Q: What does DFT (r2SCAN) give for TiNi$_2$Pt (space group P4/mmm)?
A: The mean carrier speed at the Fermi energy is 2.617 10⁵ m/s.

Task: estimate the DFT (r2SCAN) result for HfAuCuIn (space group F-43m) (remark: doubtful).
Answer: mean carrier speed at the Fermi energy 7.370 10⁵ m/s

Task: estimate the MS-PBEl result for HfN (hafnium nitride) (space group P6$_3$/mmc) (-2.25% uniaxial strain along [0001]) (remark: doubtful).
Answer: mean carrier speed at the Fermi energy 5.248 10⁵ m/s

Task: estimate the DFT (r2SCAN) result for Pd$_2$NiSn (space group P4/mmm).
Answer: mean carrier speed at the Fermi energy 1.808 10⁵ m/s, Hill-averaged shear modulus G$_H$ 68.74 GPa, polycrystalline Young's modulus (Hill) 182.1 GPa, elastic stiffness coefficient c$_{11}$ 238.7 GPa, elastic stiffness coefficient c$_{12}$ 143.7 GPa and elastic stiffness coefficient c$_{13}$ 135.3 GPa

Task: estimate the DFT (PBEsol) result for TiRh (space group P4/mmm).
Answer: mean carrier speed at the Fermi energy 3.503 10⁵ m/s

Q: What does DFT (PBEsol) give for Sr$_2$PtHg (space group R3m) (remark: doubtful)?
A: The mean carrier speed at the Fermi energy is 4.880 10⁵ m/s.

Q: What does v2-sregTM give for LiZnIn$_2$ (space group R-3m) (remark: doubtful)?
A: The mean carrier speed at the Fermi energy is 8.703 10⁵ m/s.

Q: What does MS2 give for TaAl (space group Pm-3m) (remark: doubtful)?
A: The mean carrier speed at the Fermi energy is 4.698 10⁵ m/s.

Q: What does LAK give for Ag$_2$AuSn (space group P3m1) (on the lattice of Ag2CuSn) (remark: doubtful)?
A: The mean carrier speed at the Fermi energy is 9.683 10⁵ m/s.

Q: What does DFT (r2SCAN) give for BiTe (bismuth monotelluride) (space group P6$_3$/mmc)?
A: The mean carrier speed at the Fermi energy is 4.704 10⁵ m/s.

Q: What does hybrid DFT (HSE06) give for AgSbTe$_2$ (silver antimony telluride) (space group Cmmm) (on the lattice of AuSbTe2) (remark: doubtful)?
A: The mean carrier speed at the Fermi energy is 9.517 10⁵ m/s.

Q: What does vdW-DF-cx give for AuSnSb (space group F-43m)?
A: The mean carrier speed at the Fermi energy is 6.668 10⁵ m/s, the Hill-averaged shear modulus G$_H$ is 10.24 GPa, the polycrystalline Young's modulus (Hill) is 29.29 GPa, the elastic stiffness coefficient c$_{11}$ is 96.76 GPa, the elastic stiffness coefficient c$_{12}$ is 56.29 GPa and the elastic stiffness coefficient c$_{44}$ is 6.25 GPa.